Simulation summary

Crystal  Case  Theory  Remark  Adsorption energy of the intact molecule, negative when bound [eV]
disordered RuO2 layer on Ru(0001), with 3.8 OH per nm² (a model of ruthenium's native oxide)  tricarbonyl(trimethylenemethane)ruthenium adsorbed on a full inhibitor layer of butylphosphonic acid (bound by BuPO3H2 + OH* → PC4H10O3* + H2O; 3.8 per nm²), 1.57 nm² cell  optB88-vdW//r2SCAN+rVV10  not checked against measurements; its electronic state is in doubt; one patch of a glass that a learned potential made  -0.87
Rh (111), bare  HfCl4 adsorbed on a full inhibitor layer of aniline (bound by aniline → C6H6N* + ½ H2; 3.0 per nm²), slab cell with a surface area of 0.99 nm²  r2SCAN+rVV10  not checked against measurements; r2SCAN+rVV10's magnetism here may be an artefact  -1.06
F-covered TiN(111) with all sites of the next N plane occupied by F  MoO2Cl2 adsorbed, slab cell with a surface area of 0.93 nm²  optB88-vdW//r2SCAN+rVV10  not checked against measurements; includes a rearrangement of the surface  -0.29
amorphous SiO2 with 4.1×10¹⁴ OH/cm²  triisobutylaluminium adsorbed on a full inhibitor layer of (dimethylamino)trimethylsilane (bound by SiMe3(NMe2) + H* → SiC3H9* + C2H7N; 2.8 per nm²), less one molecule per cell,, slab cell with a surface area of 1.45 nm²  optB88-vdW//r2SCAN+rVV10  not checked against measurements; one patch of a glass that a learned potential made; the slab has a lower form  -1.35